Computed values

rev-vdW-DF2 run on MoH2(a) → MoH(a) + H(a) on the Mo(111) facet (remark: this method missed its lab check) finished: transition-state energy relative to the adsorbed reactant = 0.32 eV
r2SCAN+rVV10//rev-vdW-DF2 run on dissociation step N2(a) → 2 N(a) over Ru(0001) with an adlayer of 9.8 NH per nm², lateral cell area: 1.02 nm² (remark: the same calculation in rev-vdW-DF2 missed its lab check on clean surfaces' barriers; the layer rearranges into a higher form than its reference, and a lower one may exist; the barrier may be too high, as the path starts above the reactants' lowest state) finished: transition-state energy relative to the adsorbed reactant = 2.55 eV